According to r²SCAN+rVV10, Ti-doped polar orthorhombic HfO₂ (Pca2₁) with Ti on 12.5% of cation sites (stress-free, single Hf₂₈Ti₄O₆₄ special quasirandom structure, collective polarization reversal through the Pbcm intermediate with oxygen crossing the cation planes) has a volume per cation site (at the transition state) of 31.82 Å³ and a calculated band gap (at the transition state) of 3.45 eV.
According to r²SCAN+rVV10, polar orthorhombic (Pca21) Hf0.5Zr0.5O2 with Ga on 6.25% of the cation sites and compensating vacancies on 1.56% of the O sites (clamped to the polar phase's (001) plane at -2% biaxial strain, in its own lowest orientation, one quasi-random Hf15Zr15Ga2O63 cell) has a volume per cation site of 33.30 Å³ and a mean in-plane stress (positive if tensile) of -0.6 GPa.
At the r²SCAN+rVV10 level, polar orthorhombic (Pca21) ZrO2 with Sb on 6.25% of the cation sites and compensating vacancies on 1.56% of the O sites (stress-free, one quasi-random Zr30Sb2O63 cell, uniform polarization reversal with the polar and spacer layers swapping roles) shows a volume per cation site (at the transition state) of 34.30 Å³ and a calculated band gap (at the transition state) of 2.59 eV.
According to r²SCAN+rVV10, polar orthorhombic (Pca21) HfO₂ with Al on 6.25% of the cation sites and compensating vacancies on 1.56% of the O sites, with the dopants filling adjacent cation planes in turn, normal to the polar phase's b axis (uniform P → −P switching, polar ↔ spacer layer conversion, unstressed Hf₃₀Al₂O₆₃ cell) (remark: another path to the same state is lower) has a volume per cation site (at the transition state) of 34.68 Å³ and a calculated band gap (at the transition state) of 4.44 eV.
At the r²SCAN+rVV10 level, layered hexagonal (held flat) AlN with Sc on 37.5% of the cation sites (stress-free, one quasi-random Al30Sc18N48 cell) shows a volume per cation site of 22.10 Å³ and a c/a ratio of 1.245.
At the r²SCAN+rVV10 level, Ca-doped polar orthorhombic HfO₂ (Pca2₁) with Ca on 3.12% of cation sites and charge-compensating vacancies on 1.56% of O sites ((001) film, biaxial strain ε = 0%, one quasi-random cation arrangement in a Hf₃₁CaO₆₃ cell) shows a volume per cation site of 33.28 Å³, a mean polar displacement of the anions from their fluorite sites of 0.276 Å and a mean in-plane stress (positive if tensile) of 0.0 GPa.
At the r²SCAN+rVV10 level, wurtzite AlN with Cr on 25% of the cation sites (stress-free, one quasi-random Al36Cr12N48 cell, lowest unconstrained path found for polarization reversal in 48 formula units) (remark: an electronic state is unsure) shows a volume per cation site (at the transition state) of 21.47 Å³ and a c/a ratio (at the transition state) of 1.531.
At the r²SCAN+rVV10 level, Mg-doped polar orthorhombic ZrO₂ (Pca2₁) with Mg on 3.12% of cation sites and charge-compensating vacancies on 1.56% of O sites ((001) film, -3% biaxial strain, Zr₃₁MgO₆₃ SQS cell, homogeneous polarization switching via the tetragonal phase) shows a volume per cation site (at the transition state) of 32.48 Å³ and a calculated band gap (at the transition state) of 4.23 eV.